First-principles data

Q: What does LDA give for tetragonal LiInO2 [P4/nmm, no. 129]?
A: The bulk modulus is 118 GPa.

Q: What does PBE give for TiZr2O6 [Immm] (at 3 GPa)?
A: The longest center-to-vertex distance in the Zr coordination polyhedron is 2.210 Å and the relative volume change is -1.227 %.

Task: estimate the PW91 result for a two-dimensional (2D) nanosheet of GaSe (-0.5% uniaxial strain along the shortest lattice vector).
Answer: ionisation energy 5.88 eV

Q: What does r2SCAN give for rhombohedral ordered Sc0.5Al0.5N [R-3m, no. 166] (ε_[11-20] = +2%, uniaxial) (remark: without LO-TO splitting)?
A: The top zone-centre optical mode is 695 cm-1.